DFT results

formula  system  method  remark  result
interstitial C at the coincidence interface of B20 CoSi(001) with Ti(0001)  one solute atom per 1.15 nm², matched at 6:15 surface cells, rotated by 0°, Ti strained by 3.4% and -0.5%  RPBE  the same calculation in r2SCAN missed its lab check; an idealized interface, with no sites tried inside the Ti; the partner has distorted; the interface was relaxed in a higher electronic state; a lower, rearranged form isn't counted; the conductor would break within itself first  solute-induced change in the work of separation per solute atom in the Rice-Wang model, solute on the CoSi side after fracture (negative = embrittling) 2.45 eV
(2×1) Si$_{0.5}$Ge$_{0.5}$(100) with one chlorine atom chemisorbed on each atom of the surface dimers  etch step (*Ge)SiCl3 + *Ge-Cl → *Ge-*Ge + SiCl4(g), where the two that stay were already bonded before the step (SiCl4 leaving, with a neighbour's Cl; once the site has reacted with 2 HCl), at the silicon atom originally bound to chlorine at 2.03, 2.03 and 2.04 Å and to germanium at 2.43 Å, with the 2.43 Å bond being cleaved, 1.22 nm² slab model  HSE06-D3(BJ)//r²SCAN+rVV10  r2SCAN+rVV10 missed its lab check on barriers; includes the strain of a crowded layer; may include the relief of strain in an etched pit; one random arrangement of the alloy  reverse barrier from the adsorbed products 0.91 eV
amorphous Hf$_{2}$Si$_{2}$O$_{5}$N$_{2}$ network  reaction Si-O + H2O → Si-OH + H-O of one molecule with one Si-O bond, in the reaction product of one representative 1.59 Å bond between the attacked Si, bound to 4 O, and the leaving O, bridging 1 Si and 1 Hf at 129°  r²SCAN+rVV10  a learned potential made the glass; other bonds change too; the attacked bond doesn't fully break  Si···O separation of the attacked centre and the leaving atom 1.76 angstrom; internuclear distance r between the attacked silicon and the oxygen of the attacking molecule 1.76 angstrom; d(O_molecule–H_transferred) 3.10 angstrom; internuclear distance r from the migrating H to the leaving-group O 0.97 angstrom
MgO (magnesia)  lithium interstitial defect, defects of charge +1, ignoring scattering from mobile carriers  HSE06 (partly with r²SCAN force constants) + T-matrix and Boltzmann transport  the same calculation in r2SCAN missed its lab check on dopants that give free carriers; the defect's scattering is probably a little low  300 K lattice thermal conductivity at a defect density of 1E17 cm-3 54.8 W m⁻¹ K⁻¹; phononic thermal conductivity at 300 K with 1 × 10¹⁸ defects per cubic centimeter 54.7 W m⁻¹ K⁻¹; κ$_{L}$ at 300 K with 1 × 10¹⁹ defects/cm³ 53.2 W m⁻¹ K⁻¹; phononic thermal conductivity at 300 K with 1 × 10²⁰ defects per cubic centimeter 43.3 W m⁻¹ K⁻¹; lattice thermal conductivity (LTC) with 1 × 10^21 defects/cm^3 at T = 300 K 23.2 W m⁻¹ K⁻¹
Al-doped SiGe (F-43m, 6.25% of Si sites substituted, 1.5×10²¹ cm⁻³)  neutral dopants arranged periodically in an ordered alloy, fixed undoped r2SCAN cell, without spin-orbit interaction  TASK on r²SCAN geometries  not checked against measurements  VBM position above E$_{F}$ 0.461 eV; conduction band edge energy measured from the Fermi level 1.495 eV
Ge(110) terminated with one H per outermost Ge atom  etch step (*Ge)GeF3 + HF(g) + NH3(g) → *GeH + GeF4(g) + NH3(g) (HF breaking the last Ge-Ge back bond, with NH3 as the proton's relay; once the site has reacted with 2 HF), 1.36 nm² surface cell  r²SCAN+rVV10  the saddle covers only a later part of the step  ZPE correction to the activation energy from the adsorbed state -0.10 eV; ZPE correction to E$_{TS}$ (referenced to separated reactants) 0.05 eV
amorphous Al2O3 on amorphous SiO2  O atom (bonded to 1 H at 0.98 Å, 1 Si at 1.67 Å and 1 Al at 1.95 Å; bonded to the added H; 1.0 Å into the amorphous Al2O3 from the interface) at an O vacancy with added H (charge +3; 1.9 Å into the amorphous Al2O3 from the interface) in a stack  PBEsol ΔSCF on HSE06 geometries  atoms' shifts narrowly missed their lab check; one small model of the interface; includes a wider rearrangement of the stack; atoms move off their sites; the passivant doesn't stay bonded at the defect  E$_{B}$ − ⟨E$_{B}$⟩ for O 1s (average taken inside the amorphous Al$_{2}$O$_{3}$ without the defect) 3.28 eV; O 1s core-level shift in the initial-state approximation, relative to the average for atoms inside the amorphous Al$_{2}$O$_{3}$ in the absence of the defect 2.72 eV; screening contribution to the O 1s binding-energy shift with respect to the average inside the a-Al$_{2}$O$_{3}$ without the defect 0.56 eV
SiH$_{3}$CH$_{2}$CHCH$_{2}$* on Ni/Si-terminated NiSi(111)  -  r²SCAN+rVV10//rev-vdW-DF2  the same calculation in rev-vdW-DF2 missed its lab check; some starts fell apart, so it may be short-lived  binding energy to the surface (negative if bound) -1.96 eV; formation energy relative to CH$_{4}$(g), SiH$_{4}$(g) and H$_{2}$(g) 1.44 eV
neutral Ni atom interacting with a neutral Cd atom in vacuum  lowest electronic state found, unrestricted calculation  scalar-relativistic LDA  unlike r2SCAN's  number of unpaired electrons (n$_{α}$ − n$_{β}$) at r = 0.3 Å 2; number of unpaired electrons (n$_{α}$ − n$_{β}$) at r = 1.1 Å 0.00; number of unpaired electrons (n$_{α}$ − n$_{β}$) at r = 2.4 Å 0.00
gas-phase dissociative electron attachment e⁻ + GeMe(SiH3) → GeMe⁻ + SiH3  -  B2GP-PLYP-D3(BJ)//ωB97X-D3(BJ)  not checked against measurements  thermochemical reaction threshold ΔE(0 K) 1.65 eV
B19 MoPt  at the r2SCAN equilibrium geometry, lattice constants ordered b < a < c  r²SCAN + Boltzmann transport with a constant relaxation time  this method missed its lab check on Hall coefficients for a constant mean free path; so anisotropic that a polycrystal's value can lie far from the mean  ordinary Hall effect (OHE) coefficient in a weak a-axis magnetic field at 295 K (negative for electrons) 3.14 ×10⁻¹⁰ m³/C; initial slope dρ_H/dB of the ordinary Hall resistivity for B ∥ b at 295 K (negative if electron-like) 5.76 ×10⁻¹⁰ m³/C; low-field ordinary R$_{H}$ (295 K, H ∥ c) 1.38 ×10⁻¹⁰ m³/C; orientationally averaged weak-field ordinary Hall coefficient at 295 K 3.42 ×10⁻¹⁰ m³/C
tetragonal PbTiO$_{3}$(001) thin film (space group P4mm) with platinum (001) top and bottom electrodes shorted together  17 cation planes thick, ending in TiO2, at -2% biaxial strain, fcc Pt strained to fit the film, abrupt single-domain model, planes counted from the interface that the polarization points away from  r²SCAN+rVV10  not checked against measurements  cation–anion polar displacement along the film normal in cation plane 1 0.41 angstrom; cation–anion polar displacement along the film normal in cation plane 2 0.65 angstrom; cation–anion polar displacement along the film normal in cation plane 3 0.46 angstrom; cation–anion polar displacement along the film normal in cation plane 4 0.66 angstrom; cation–anion polar displacement along the film normal in cation plane 5 0.46 angstrom; cation–anion polar displacement along the film normal in cation plane 6 0.65 angstrom
(110)-oriented silicon with hydrogen surface termination outside the reaction site  band of the Si-H stretch of SiH bonded to three Si (one mode per cell) at the reacting site after the step GeH4(g) → GeH3* + H* (at two bonded surface atoms (bare Si and bare Si)), cell area 1.3 nm²  DFT (PBEsol)  the product may have lower forms  ν̃_harm 2079 1/cm
gas-phase dissociation GaH(OMe)2 → Ga(OMe)2 + H  -  ωB97M-V//ωB97X-D3(BJ)  not checked against measurements  dissociation energy at 0 K 3.40 eV
a free-standing (111) film of 3 cation layers cut from polar orthorhombic (Pca21) HfO2  polar axis c, bare  r²SCAN+rVV10  not checked against measurements  interplanar spacing of cation planes 1 and 2, indexed from the surface the polarization points toward 2.935 angstrom; interplanar spacing of cation planes 2 and 3, indexed from the surface the polarization points toward 2.941 angstrom
bare (110) face of NiAl  Ti atom (bonded to 4 N, and to 2 Ni of the surface) of intact adsorbed Ti(NMe2)4, adsorption density 1.08 nm⁻²  RPBE ΔSCF on r²SCAN+rVV10 geometries  not checked against measurements; less sure for a transition metal in a compound  core-level Ti 2p3/2 binding-energy shift (relative to Ti bonded to 4 N in gaseous Ti(NMe2)4, after adding the adsorbate-free surface's work function) -0.53 eV